Relaxed structures from a DFT study of a Ga vacancy near the interface of SiO2 on the polar faces of GaN

They can include metastable forms and reference structures, such as a clean host or a free molecule. Learned potentials proposed many of the starting structures, and made any amorphous part.

A periodic cell (Ga78H6N75O73Si33, charge +2, net moment 1 μB), relaxed in HSE06:
265
Lattice="11.4786 0 0 -0.4415 11.4701 0 0.483 -0.349 25.1699" pbc="T T T"
N 2.294 8.911 0.431
N 8.418 7.241 0.492
N 4.567 11.167 0.618
N 9.322 4.213 0.724
N 3.202 5.769 0.735
N 5.378 8.032 0.716
N 6.204 4.928 0.775
N 0.098 6.534 0.833
N 10.685 9.629 0.797
N 7.69 10.383 0.847
N 1.867 0.502 0.851
N 10.28 1.237 0.91
N 7.158 1.967 0.912
N 1.004 3.501 0.869
N 4.067 2.778 1.006
Ga 1.924 7.144 1.212
Ga 10.176 7.824 1.157
Ga 4.062 9.404 1.223
Ga 11.076 4.721 1.284
Ga 7.965 5.478 1.264
Ga 7.158 8.585 1.317
Ga 1.007 10.137 1.304
Ga 6.73 0.151 1.383
Ga 3.692 0.929 1.357
Ga 8.933 2.457 1.444
Ga 4.955 6.239 1.42
Ga 0.537 1.729 1.493
Ga 5.845 3.226 1.539
Ga 2.739 4.058 1.495
Ga 9.419 10.937 1.479
N 1.891 7.12 3.234
N 10.184 7.841 3.205
N 4.071 9.359 3.21
N 6.731 0.158 3.346
N 3.65 0.935 3.342
N 11.112 4.749 3.319
N 8.009 5.532 3.275
Ga 0.096 6.577 3.317
N 7.154 8.563 3.281
N 0.984 10.11 3.258
N 0.555 1.716 3.418
N 8.922 2.478 3.402
N 2.733 4.059 3.447
N 4.896 6.283 3.392
N 9.386 10.882 3.411
N 5.835 3.229 3.458
Ga 9.331 4.28 3.947
Ga 8.462 7.293 3.916
Ga 5.371 8.089 3.924
Ga 10.722 9.588 3.909
Ga 1.888 0.404 3.959
Ga 10.262 1.204 4.006
Ga 7.156 1.931 4.008
Ga 4.054 2.715 4.017
Ga 0.972 3.499 3.992
Ga 6.257 5.032 4.005
Ga 2.327 8.891 3.981
Ga 7.604 10.347 3.958
Ga 4.52 11.114 3.958
Ga 3.108 5.864 4.06
N 2.379 8.963 5.848
N 1.875 0.403 5.909
N 7.15 1.944 5.947
N 0.986 3.446 5.927
N 9.35 4.281 5.915
N 8.486 7.278 5.893
N 5.404 8.058 5.897
N 10.734 9.575 5.869
N 7.625 10.334 5.922
N 4.564 11.132 5.916
N 10.267 1.192 5.962
N 4.053 2.719 5.968
N 6.239 5.036 5.958
N 3.034 5.866 6.16
Ga 3.641 0.882 6.546
Ga 8.891 2.436 6.546
Ga 4.072 9.335 6.527
Ga 1.048 10.056 6.537
Ga 9.387 10.87 6.536
Ga 6.742 0.146 6.571
Ga 0.588 1.621 6.577
Ga 5.831 3.23 6.579
Ga 2.717 3.94 6.626
Ga 8.004 5.52 6.62
Ga 4.943 6.33 6.648
Ga 7.121 8.58 6.574
Ga 11.07 4.412 6.664
Ga 10.011 8.055 6.653
N 1.891 6.459 6.79
N 1.991 6.813 8.162
N 6.773 0.109 8.524
N 3.647 0.853 8.497
N 0.606 1.624 8.524
N 8.921 2.424 8.465
N 5.846 3.199 8.518
N 2.719 3.925 8.539
N 11.134 4.645 8.505
N 10.281 7.758 8.477
N 7.215 8.527 8.529
N 4.159 9.276 8.511
N 1.02 10.036 8.515
N 9.445 10.771 8.48
N 8.036 5.479 8.565
N 5.017 6.242 8.58
Ga 0.187 6.459 8.926
Ga 10.268 1.137 9.028
Ga 2.37 8.737 8.986
Ga 7.161 1.911 9.15
Ga 4.068 2.655 9.093
Ga 4.552 11.091 9.121
Ga 1.921 0.344 9.226
Ga 9.341 4.177 9.17
Ga 3.277 5.663 9.195
Ga 8.495 7.243 9.231
Ga 5.476 8.004 9.227
Ga 10.775 9.531 9.227
Ga 7.681 10.316 9.175
Ga 0.997 3.379 9.257
Ga 6.275 4.939 9.279
N 0.243 6.476 10.786
N 10.237 1.14 10.893
N 2.37 8.717 10.945
N 3.997 2.709 10.967
N 7.131 1.914 11.086
N 9.363 4.167 11.081
N 3.234 5.715 11.093
N 7.753 10.328 11.11
N 4.534 11.1 11.101
N 0.901 3.376 11.239
N 8.52 7.235 11.175
N 5.489 8.018 11.226
N 10.8 9.442 11.234
N 1.939 0.36 11.258
N 6.227 4.911 11.271
Ga 4.106 9.288 11.435
Ga 11.117 4.807 11.595
Ga 6.802 0.113 11.706
Ga 0.434 1.504 11.737
Ga 8.927 2.369 11.677
Ga 1.903 6.964 11.735
Ga 10.37 7.546 11.654
Ga 9.543 10.867 11.692
Ga 3.76 0.996 11.758
Ga 5.728 3.071 11.761
Ga 2.73 3.947 11.813
Ga 8.026 5.414 11.792
Ga 7.274 8.589 11.9
Ga 1.128 9.974 11.853
Ga 4.925 6.231 11.97
O 10.651 6.047 13.008
O 10.988 0.306 13.171
O 4.901 2.008 13.215
H 1.661 6.954 13.244
H 2.751 3.91 13.337
O 8.966 1.956 13.428
O 6.228 11.268 13.439
O 8.233 5.283 13.563
O 1.636 9.737 13.559
O 7.428 8.912 13.678
O 4.813 6.35 13.777
Si 9.655 5.564 14.237
Si 9.85 0.902 14.257
Si 7.099 10.328 14.407
O 8.535 11.084 14.718
Si 4.992 2.394 14.826
O 6.092 3.605 14.867
O 10.227 4.229 14.906
O 3.179 8.034 14.906
Si 2.434 9.464 14.926
O 3.59 10.605 14.991
Si 3.952 6.634 15.12
O 3.544 2.885 15.333
O 2.841 5.446 15.291
O 9.668 6.801 15.269
O 10.615 1.658 15.452
O 5.468 1.168 15.744
O 1.025 3.452 15.672
O 6.141 10.219 15.716
Si 10.936 3.183 15.919
Si 2.524 3.993 15.928
O 7.406 5.817 16.013
Si 4.777 11.053 16.001
Si 6.811 4.292 16.157
O 1.499 9.545 16.224
Si 8.551 6.919 16.428
O 4.81 6.744 16.523
O 8.218 8.495 16.638
O 7.944 3.281 16.688
O 10.506 9.863 16.854
O 5.658 4.417 17.289
O 10.381 3.343 17.444
O 2.649 4.109 17.506
Si 0.508 9.58 17.475
Si 9.031 9.625 17.485
O 4.28 10.789 17.511
O 8.117 10.944 17.679
Si 5.3 5.905 17.847
O 9.145 6.445 17.853
Si 8.857 3.185 18.032
O 0.552 8.163 18.282
O 0.949 10.783 18.486
O 6.632 6.401 18.672
O 8.615 1.799 18.802
Si 2.768 4.86 18.909
O 4.092 5.8 18.907
Si 4.915 -0.186 19.04
Si 8.039 0.305 18.986
Si 8.164 5.946 19.045
O 9.381 9.166 19.003
O 8.395 4.34 19.08
O 6.452 0.273 19.166
O 1.48 5.796 19.19
O 4.026 1.147 19.298
Si 1.01 7.293 19.573
O 2.914 3.65 19.946
Si 1.22 -0.15 20.012
O 4.062 10.038 20.022
O 2.288 8.034 20.228
O 1.662 1.388 20.25
Si 3.137 2.094 20.273
Si 9.456 10.092 20.336
O 8.183 11.075 20.332
O 8.626 6.605 20.439
O 10.724 11.08 20.436
O 11.256 7.133 20.645
Si 2.881 9.368 20.917
O 1.696 10.456 21.019
Si 9.785 7.365 21.269
O 9.503 8.948 21.466
O 3.939 2.213 21.673
O 5.316 0.074 22.363
O 3.219 8.922 22.459
Si 4.81 1.519 22.814
O 9.642 6.77 22.809
O 4.892 4.497 23.512
O 5.69 8.994 23.471
O 6.025 2.274 23.594
O 9.759 2.277 23.624
O 2.298 5.071 23.612
O 1.088 7.695 23.587
O 8.333 4.466 23.67
O 11.041 4.642 23.652
O 6.938 6.595 23.654
O 7.766 -0.211 23.83
O 1.096 1.232 23.765
O 4.246 6.934 23.831
Si 2.279 8.747 23.771
O 8.296 8.664 23.821
Ga 5.581 10.742 23.789
O 9.886 10.685 23.848
Ga 0.752 5.947 23.932
Si 8.495 7.076 23.904
O 1.649 10.249 23.865
O 3.679 1.099 23.974
Ga 6.572 4.033 23.966
Ga 10.827 0.929 24.089
Si 9.75 3.804 24.066
Si 3.761 5.406 24.103
Si 5.705 7.58 24.109
Si 8.418 10.194 24.241
Si 2.301 0.326 24.259
H 1.54 3.087 25.018
H 11.109 9.433 24.955
H 7.606 1.588 25.057
H 4.604 2.459 25.16

A periodic cell (Ga78H6N75O73Si33, charge +2, net moment 1 μB), relaxed in HSE06:
265
Lattice="11.4786 0 0 -0.4415 11.4701 0 0.483 -0.349 25.1699" pbc="T T T"
H 4.104 2.768 0.006
N 8.415 7.21 0.508
N 2.265 8.846 0.479
N 9.33 4.184 0.724
N 0.063 6.481 0.733
N 5.364 8.008 0.731
N 4.547 11.114 0.653
N 6.188 4.891 0.782
N 3.169 5.749 0.767
N 1.852 0.452 0.894
N 10.275 1.194 0.933
N 7.144 1.928 0.921
N 0.978 3.476 0.907
N 10.684 9.565 0.861
N 7.683 10.351 0.868
N 4.048 2.74 1.023
Ga 10.199 7.737 1.239
Ga 4.028 9.348 1.24
Ga 7.959 5.44 1.253
Ga 1.812 7.067 1.26
Ga 7.159 8.548 1.32
Ga 1.004 10.082 1.345
Ga 6.719 0.111 1.395
Ga 3.678 0.892 1.376
Ga 8.928 2.428 1.437
Ga 11.069 4.739 1.357
Ga 4.942 6.21 1.408
Ga 0.525 1.701 1.516
Ga 5.831 3.189 1.54
Ga 2.72 4.025 1.499
Ga 9.418 10.892 1.494
N 10.184 7.773 3.248
N 11.079 4.71 3.336
N 7.99 5.495 3.257
N 1.776 7.03 3.297
N 7.144 8.541 3.281
N 4.025 9.302 3.286
N 1.011 10.036 3.347
N 6.707 0.111 3.364
N 3.637 0.907 3.372
N 0.557 1.673 3.449
N 8.902 2.42 3.396
N 4.899 6.271 3.38
N 9.392 10.837 3.428
N 5.817 3.192 3.461
N 2.724 4.038 3.462
Ga 9.294 4.225 3.944
Ga -0.003 6.501 3.909
Ga 8.438 7.254 3.924
Ga 5.389 8.063 3.936
Ga 10.705 9.527 3.94
Ga 1.882 0.363 3.982
Ga 10.251 1.164 4.018
Ga 7.141 1.894 4.011
Ga 4.037 2.699 4.027
Ga 0.948 3.476 4
Ga 6.251 4.998 3.978
Ga 3.118 5.85 3.991
Ga 2.302 8.742 3.953
Ga 7.605 10.316 3.965
Ga 4.499 11.084 3.968
N 1.88 0.303 5.942
N 7.124 1.915 5.95
N 0.942 3.508 5.931
N 9.297 4.224 5.894
N 6.225 5.011 5.929
N 8.464 7.254 5.883
N 5.451 8.074 5.909
N 10.752 9.469 5.893
N 7.629 10.329 5.924
N 4.498 11.087 5.939
N 10.272 1.142 5.968
N 3.999 2.762 5.982
N 3.057 6.109 6.088
N 2.394 8.477 6.097
Ga 8.908 2.426 6.528
Ga 11.056 4.789 6.462
Ga 10.276 7.662 6.451
Ga 9.415 10.788 6.539
Ga 6.742 0.128 6.573
Ga 3.615 0.907 6.575
Ga 0.57 1.659 6.561
Ga 5.817 3.22 6.568
Ga 2.652 4.042 6.608
Ga 8.003 5.497 6.577
Ga 5.036 6.341 6.62
Ga 7.219 8.562 6.579
Ga 4.194 9.319 6.627
Ga 0.965 10.008 6.627
N 2.338 7.18 6.692
N 2.06 7.095 8.076
N 8.928 2.448 8.448
N 11.15 4.719 8.403
N 10.29 7.786 8.413
N 6.777 0.14 8.523
N 3.647 0.907 8.513
N 0.619 1.67 8.505
N 5.845 3.233 8.505
N 2.717 4.029 8.509
N 8.035 5.506 8.53
N 5.031 6.294 8.547
N 7.226 8.561 8.532
N 9.455 10.799 8.48
N 4.178 9.33 8.562
N 1.028 10.084 8.556
Ga 0.165 6.512 8.871
Ga 10.277 1.167 9.001
Ga 7.173 1.951 9.132
Ga 4.06 2.728 9.074
Ga 9.375 4.218 9.095
Ga 3.287 5.755 9.149
Ga 2.388 8.848 9.102
Ga 1.915 0.41 9.242
Ga 0.968 3.457 9.178
Ga 8.534 7.275 9.172
Ga 5.509 8.041 9.248
Ga 10.752 9.528 9.198
Ga 7.693 10.348 9.171
Ga 4.567 11.162 9.151
Ga 6.291 4.973 9.254
N 0.295 6.536 10.735
N 10.253 1.185 10.868
N 4.002 2.771 10.947
N 9.387 4.215 11.021
N 3.249 5.792 11.046
N 2.402 8.796 11.024
N 7.141 1.965 11.071
N 8.545 7.278 11.133
N 7.766 10.376 11.107
N 4.549 11.162 11.114
N 0.915 3.434 11.178
N 6.24 4.96 11.243
N 5.513 8.065 11.234
N 10.816 9.483 11.218
N 1.949 0.416 11.27
Ga 11.136 4.861 11.538
Ga 4.151 9.352 11.486
Ga 8.947 2.425 11.641
Ga 10.394 7.59 11.615
Ga 6.827 0.17 11.708
Ga 0.443 1.57 11.706
Ga 5.739 3.123 11.738
Ga 8.052 5.459 11.74
Ga 1.922 7.013 11.739
Ga 9.561 10.913 11.67
Ga 3.769 1.063 11.762
Ga 2.73 4.015 11.765
Ga 7.312 8.627 11.888
Ga 1.12 10.038 11.893
Ga 4.943 6.275 11.953
O 10.67 6.087 12.962
O 10.993 0.347 13.149
O 4.893 2.045 13.193
H 1.664 6.949 13.241
H 2.745 4.015 13.292
O 6.658 -0.179 13.432
O 8.966 1.99 13.391
O 8.252 5.316 13.514
O 1.57 9.776 13.61
O 7.434 8.944 13.671
O 4.808 6.357 13.76
Si 9.851 0.941 14.228
Si 9.671 5.599 14.194
Si 7.101 10.36 14.399
O 8.533 11.126 14.696
Si 4.986 2.425 14.808
O 6.096 3.627 14.838
O 10.238 4.263 14.869
O 3.191 8.065 14.862
Si 2.427 9.485 14.937
O 3.584 10.627 14.987
Si 3.954 6.662 15.104
O 9.677 6.827 15.237
O 3.54 2.927 15.308
O 2.836 5.484 15.297
O 10.613 1.696 15.424
O 5.451 1.197 15.728
O 1.024 3.487 15.659
O 6.143 10.254 15.709
Si 10.934 3.219 15.894
Si 2.522 4.026 15.924
O 7.419 5.834 15.979
Si 4.773 11.08 15.995
Si 6.815 4.314 16.129
O 1.537 9.529 16.267
Si 8.565 6.933 16.404
O 4.816 6.779 16.504
O 8.235 8.508 16.628
O 7.938 3.293 16.663
O 10.53 9.858 16.86
O 5.656 4.445 17.254
O 10.373 3.373 17.416
O 2.643 4.124 17.505
Si 0.524 9.567 17.501
Si 9.051 9.629 17.485
O 4.282 10.813 17.507
O 8.139 10.951 17.671
Si 5.304 5.93 17.824
O 9.153 6.449 17.828
Si 8.851 3.199 18.008
O 0.556 8.147 18.301
O 0.96 10.768 18.515
O 6.64 6.422 18.642
O 8.615 1.81 18.777
Si 2.785 4.865 18.915
O 4.101 5.816 18.888
Si 4.927 -0.189 19.045
Si 8.054 0.311 18.976
Si 8.168 5.958 19.022
O 9.393 9.172 19.005
O 8.385 4.351 19.056
O 6.468 0.262 19.161
O 1.499 5.794 19.228
O 4.045 1.143 19.325
Si 1.013 7.29 19.601
O 2.96 3.649 19.943
Si 1.232 -0.147 20.034
O 4.071 10.029 20.022
O 1.661 1.401 20.238
Si 3.142 2.091 20.285
O 2.277 8.052 20.256
Si 9.463 10.09 20.344
O 8.204 11.092 20.324
O 8.624 6.608 20.421
O 10.742 11.063 20.467
O 11.249 7.128 20.659
Si 2.892 9.378 20.94
O 1.729 10.491 21.049
Si 9.773 7.358 21.275
O 9.485 8.942 21.47
O 3.906 2.186 21.71
O 5.309 0.047 22.374
O 3.226 8.929 22.483
Si 4.785 1.482 22.838
O 9.618 6.752 22.809
O 4.878 4.483 23.549
O 1.105 7.64 23.548
O 5.683 8.959 23.476
O 5.992 2.243 23.621
O 11.014 4.59 23.573
O 2.284 5.025 23.62
O 9.737 2.225 23.652
O 8.318 4.42 23.68
O 6.928 6.564 23.679
O 1.092 1.184 23.796
O 8.277 8.636 23.838
Si 2.272 8.696 23.781
Ga 5.566 10.703 23.799
O 7.749 -0.245 23.856
Ga 0.721 5.894 23.921
O 4.223 6.914 23.852
Si 8.489 7.05 23.922
O 1.626 10.19 23.914
O 9.878 10.646 23.876
O 3.67 1.031 24.006
Ga 6.557 4.001 23.979
Ga 10.821 0.89 24.111
Si 9.746 3.764 24.063
Si 3.731 5.383 24.126
Si 5.691 7.549 24.121
Si 2.286 0.268 24.294
Si 8.408 10.163 24.263
H 11.128 9.347 25.015
H 7.59 1.544 25.066
H 1.5 3.074 25.055

A periodic cell (Ga78H6N75O73Si33, charge +1), relaxed in HSE06:
265
Lattice="11.4786 0 0 -0.4415 11.4701 0 0.483 -0.349 25.1699" pbc="T T T"
N 2.295 8.859 0.443
N 8.445 7.213 0.505
N 4.582 11.124 0.612
N 9.365 4.191 0.702
N 6.236 4.888 0.75
N 3.212 5.743 0.722
N 0.106 6.49 0.722
N 5.401 8.018 0.691
N 1 3.473 0.846
N 10.696 9.576 0.821
N 1.879 0.471 0.851
N 10.299 1.198 0.91
N 7.181 1.934 0.906
N 7.707 10.36 0.854
N 4.099 2.727 0.971
Ga 1.869 7.074 1.241
Ga 10.235 7.75 1.232
Ga 4.067 9.358 1.207
Ga 11.108 4.74 1.34
Ga 8 5.442 1.257
Ga 7.186 8.555 1.319
Ga 1.014 10.101 1.3
Ga 6.745 0.121 1.384
Ga 3.707 0.889 1.352
Ga 8.962 2.439 1.431
Ga 2.751 3.999 1.426
Ga 4.989 6.212 1.364
Ga 0.55 1.709 1.494
Ga 5.866 3.195 1.527
Ga 9.441 10.899 1.489
N 10.229 7.789 3.227
N 4.08 9.321 3.216
N 6.736 0.126 3.349
N 3.663 0.894 3.338
N 11.13 4.719 3.303
N 8.043 5.503 3.255
N 4.969 6.265 3.312
N 1.877 7.053 3.258
N 7.173 8.542 3.279
N 1.003 10.076 3.27
N 0.569 1.681 3.419
N 8.934 2.441 3.388
N 5.851 3.199 3.444
N 2.75 3.985 3.366
N 9.403 10.851 3.417
Ga 0.094 6.526 3.833
Ga 9.357 4.242 3.948
Ga 3.192 5.784 3.91
Ga 8.489 7.268 3.924
Ga 5.4 8.056 3.915
Ga 2.332 8.821 3.885
Ga 10.726 9.548 3.933
Ga 1.896 0.38 3.958
Ga 10.273 1.176 4.015
Ga 7.174 1.905 4.004
Ga 4.067 2.684 3.999
Ga 0.985 3.477 3.984
Ga 6.3 5.004 3.974
Ga 7.621 10.321 3.963
Ga 4.53 11.084 3.954
N 3.369 5.619 5.848
N -0.134 6.45 5.787
N 2.393 9.042 5.837
N 1.882 0.38 5.919
N 7.157 1.916 5.943
N 0.986 3.453 5.923
N 9.348 4.234 5.905
N 6.297 5.002 5.928
N 8.479 7.28 5.894
N 5.419 8.051 5.899
N 10.731 9.564 5.896
N 7.623 10.326 5.924
N 4.538 11.09 5.925
N 10.273 1.165 5.966
N 4.065 2.686 5.956
Ga 8.919 2.442 6.533
Ga 11.122 4.668 6.542
Ga 9.395 10.829 6.543
Ga 6.749 0.133 6.568
Ga 3.641 0.884 6.56
Ga 0.577 1.664 6.566
Ga 5.846 3.215 6.556
Ga 2.72 3.949 6.588
Ga 8.049 5.508 6.588
Ga 5.022 6.293 6.607
Ga 10.216 7.836 6.551
Ga 7.178 8.557 6.573
Ga 4.153 9.315 6.606
Ga 0.961 10.105 6.608
N 6.762 0.135 8.524
N 3.639 0.892 8.51
N 0.603 1.666 8.521
N 8.916 2.447 8.459
N 5.841 3.226 8.502
N 2.714 3.997 8.512
N 11.134 4.696 8.468
N 10.25 7.805 8.487
N 7.19 8.556 8.536
N 9.433 10.805 8.492
N 8.032 5.506 8.55
N 4.998 6.273 8.553
N 1.931 7.038 8.628
N 4.134 9.314 8.56
N 1.007 10.095 8.564
Ga 10.264 1.168 9.015
Ga 0.111 6.502 8.957
Ga 7.161 1.943 9.132
Ga 4.055 2.713 9.072
Ga 9.36 4.209 9.128
Ga 4.55 11.138 9.14
Ga 1.904 0.404 9.245
Ga 0.972 3.448 9.205
Ga 3.254 5.73 9.207
Ga 8.498 7.281 9.202
Ga 5.465 8.026 9.235
Ga 2.348 8.843 9.167
Ga 10.741 9.545 9.226
Ga 7.672 10.34 9.17
Ga 6.274 4.973 9.25
N 0.24 6.524 10.832
N 10.236 1.182 10.887
N 3.992 2.757 10.951
N 7.128 1.957 11.076
N 9.362 4.206 11.058
N 3.239 5.757 11.124
N 2.386 8.812 11.108
N 7.746 10.368 11.113
N 4.539 11.153 11.114
N 0.898 3.427 11.212
N 8.515 7.271 11.169
N 5.49 8.053 11.239
N 1.933 0.411 11.289
N 6.225 4.952 11.255
N 10.796 9.486 11.253
Ga 4.142 9.348 11.506
Ga 11.109 4.843 11.591
Ga 6.808 0.162 11.703
Ga 0.43 1.568 11.718
Ga 8.926 2.415 11.658
Ga 5.724 3.116 11.733
Ga 10.356 7.596 11.664
Ga 9.539 10.911 11.681
Ga 3.755 1.05 11.754
Ga 2.718 3.986 11.804
Ga 8.028 5.45 11.768
Ga 1.904 7.003 11.779
Ga 7.281 8.622 11.892
Ga 1.098 10.042 11.938
Ga 4.929 6.264 11.978
O 10.634 6.065 13.023
O 10.974 0.347 13.17
O 4.884 2.051 13.206
H 2.717 3.907 13.33
H 1.646 6.939 13.285
O 6.65 -0.171 13.435
O 8.951 1.994 13.416
O 8.208 5.307 13.55
O 7.419 8.947 13.677
O 1.486 9.779 13.675
O 4.81 6.381 13.792
Si 9.835 0.94 14.245
Si 9.626 5.587 14.233
Si 7.087 10.364 14.4
O 8.515 11.127 14.718
Si 4.967 2.424 14.816
O 6.069 3.631 14.873
O 10.185 4.258 14.928
O 3.158 8.065 14.897
Si 2.396 9.488 14.959
O 3.566 10.622 14.973
Si 3.936 6.667 15.123
O 3.52 2.914 15.333
O 2.826 5.477 15.3
O 9.638 6.826 15.269
O 10.594 1.691 15.451
O 5.435 1.192 15.732
O 0.998 3.494 15.681
O 6.124 10.249 15.708
Si 10.909 3.212 15.925
Si 2.503 4.024 15.93
O 7.384 5.839 16.018
Si 4.755 11.075 15.984
Si 6.788 4.315 16.16
O 1.544 9.554 16.312
Si 8.533 6.937 16.434
O 4.786 6.778 16.535
O 7.916 3.3 16.696
O 8.206 8.513 16.658
O 10.511 9.858 16.855
O 5.634 4.444 17.292
O 10.357 3.359 17.453
O 2.632 4.132 17.51
Si 0.499 9.579 17.515
Si 9.035 9.641 17.492
O 4.26 10.804 17.495
O 8.124 10.963 17.68
Si 5.28 5.932 17.852
O 9.126 6.455 17.856
Si 8.831 3.201 18.038
O 0.533 8.155 18.306
O 0.911 10.784 18.533
O 6.615 6.424 18.675
O 8.588 1.814 18.807
Si 2.761 4.867 18.922
O 4.078 5.816 18.917
Si 4.9 -0.186 19.028
Si 8.028 0.313 18.986
O 9.393 9.195 19.013
O 8.367 4.355 19.086
Si 8.146 5.961 19.052
O 6.441 0.265 19.152
O 1.473 5.797 19.22
O 4.012 1.146 19.29
Si 0.999 7.294 19.599
O 2.923 3.647 19.946
O 4.046 10.037 20.007
Si 1.207 -0.143 20.058
O 2.272 8.047 20.245
O 1.655 1.397 20.268
Si 3.135 2.092 20.279
O 8.173 11.087 20.333
O 8.61 6.616 20.444
Si 9.446 10.103 20.359
O 10.715 11.089 20.497
O 11.239 7.135 20.655
Si 2.882 9.374 20.934
O 1.705 10.472 21.049
Si 9.771 7.364 21.287
O 9.477 8.947 21.474
O 3.95 2.192 21.67
O 5.349 0.05 22.342
O 3.245 8.931 22.465
Si 4.821 1.483 22.805
O 9.648 6.759 22.815
O 5.719 8.964 23.424
O 4.923 4.495 23.505
O 1.129 7.646 23.522
O 6.023 2.249 23.586
O 9.774 2.235 23.623
O 8.356 4.423 23.643
O 11.052 4.598 23.555
O 2.325 5.041 23.572
O 1.111 1.183 23.746
O 6.963 6.567 23.654
O 7.781 -0.242 23.829
O 4.263 6.922 23.815
O 8.304 8.638 23.838
Si 2.295 8.701 23.773
Ga 5.598 10.706 23.777
O 9.9 10.65 23.847
Ga 0.761 5.899 23.916
Si 8.518 7.053 23.929
O 1.649 10.198 23.885
O 3.691 1.035 23.953
Si 9.782 3.772 24.045
Ga 6.597 4.007 23.959
Ga 10.844 0.893 24.097
Si 3.773 5.39 24.089
Si 5.729 7.561 24.088
Si 2.309 0.279 24.259
Si 8.434 10.168 24.253
H 1.496 3.061 24.994
H 11.119 9.357 24.977
H 7.631 1.551 25.052
H 4.669 2.393 25.127
